Calculations on CdMgS2 [R3m] with PBE (remark: doubtful: it includes the strain energy of another functional's geometry) yield a ΔEf of -1.0 eV atom⁻¹.

With PBE, we obtain for Al₂PCl [P6̄m2] (remark: doubtful: it includes the strain energy of another functional's geometry) a ΔEf of -0.2 eV atom⁻¹.

With SevenNet-l3i5 (machine-learned potential), we obtain for L12 Ni3Fe [Pm-3m] a ΔEf of -0.1 eV atom⁻¹.

Calculations on SiCO₄ [C2] with LDA (remark: doubtful: it includes the strain energy of another functional's geometry) yield a ΔEf of -2.2 eV atom⁻¹.

In experiments on TaSi2 (P6422), the formation enthalpy is -27.9 kcal/mol, or -0.403 eV/atom (298 K). Calculations on C40 TaSi2 [P6422] with PW91 (remark: doubtful: it includes the strain energy of another functional's geometry) yield a ΔEf of -0.4 eV atom⁻¹.

With PBEsol, we obtain for AuTlGe [P6₃mc] a ΔEf of 0.1 eV atom⁻¹.

Experiment gives NiTi2 (Fd-3m) a formation enthalpy of -80.4 kJ/mol (298 K). With RPBE, we obtain for NiTi₂ [Fm3̄m] a ΔEf of 0.1 eV atom⁻¹.

With LDA, we obtain for HfAu₂ [I4/mmm] (remark: doubtful: it includes the strain energy of another functional's geometry) a ΔEf of -0.6 eV atom⁻¹.

With MACE-MPA-0 (machine-learned potential), we obtain for Rb4IrAuC4 [P-3m1] a ΔEf of 0.0 eV atom⁻¹.

Calculations on HfSi2N4 [I-42d] with PBEsol (remark: doubtful: it includes the strain energy of another functional's geometry) yield a ΔEf of -1.2 eV atom⁻¹.

Calculations on MnNbP2 [P-3m1] with PBE yield a ΔEf of -0.7 eV atom⁻¹.

With PET-OMat-S (machine-learned potential), we obtain for TiCoNi2Si8 [Cmmm] a ΔEf of -0.3 eV atom⁻¹.